NaOH in P21/m by r²SCAN+rVV10 -> net magnetization 0.0 μB/atom
triclinic ScTi5N4 in P-1 by PBEsol -> net magnetization 0.0 μB/atom